## trigonal Ba₂CaSrNb₂O₉ (space group P3̄m1)
hybrid DFT (HSE06) results
remark: doubtful
direction-averaged hole mass mh (harmonic mean): 1.819 m_0

## tetragonal YTiHfIr₂ (space group I4̄m2), with the lattice vectors of YTiNbIr₂
DFT (r2SCAN) results
ρλ along the c-axis: 13.95 10⁻¹⁶ Ω m²

## orthorhombic Mo₃Cu (space group Cmmm)
DFT-PBEsol results
heat of formation: 0.2 eV/atom

## orthorhombic Ag₃InCu₂Sn₂ (space group Amm2), with the lattice vectors of Ag₃AuCu₂Sn₂
DFT (LDA) results
computed energy gap: 0.0 eV

## tetragonal CaAg₃Ga (space group I4mm), with the lattice vectors of SrAg₃Ga
optB86b-vdW results
electronic density of states near the Fermi level (within about 0.2 eV): 0.448 states/eV per atom

## tetragonal InGaB₂N₄ (space group I4̄2m)
RPA@r2SCAN results
heat of formation: -0.3 eV/atom

## rhombohedral YCd₂SbO₆ (space group R3)
DFT-PBEsol results
static dielectric constant ε0: 17

## hexagonal CsLuO₂ (space group P6₃/mmc)
DFT-PBEsol results
minimum optical phonon frequency ω_min at the Γ point (imaginary modes negative): 34.81 cm⁻¹
mean high-frequency relative permittivity: 4.363
static refractive index n(0) averaged over directions: 2.089
birefringence (ne − no): -0.049

## tetragonal SnSe₂ (space group I4̄2d), -3% axial strain in the [110] direction
DFT-PBEsol results
remark: doubtful: it relaxed to a cell whose proportions differ from the given one's by over 8%
strain energy Es: 1.143 meV atom⁻¹
applied uniaxial stress (σ > 0 for tension): -0.461 GPa

## rhombohedral YAl₃N₄ (space group R3m)
DFT-PBEsol results
minimum optical phonon frequency ω_min at the Γ point (imaginary modes negative): 44.53 cm⁻¹
mean high-frequency relative permittivity: 5.859
static refractive index n(0) averaged over directions: 2.421
birefringence (ne − no): -0.145

## orthorhombic MgTiO₃ (space group Cmcm), with the lattice vectors of MgSiO₃
DFT-PBEsol results
computed minimum direct band gap: 1.809 eV
lab value: unstrained MgTiO3 (geikielite, R-3): band gap = 3.7 eV

## trigonal KNaTiF₆ (space group P312)
DFT (r2SCAN) results
static dielectric constant ε0: 6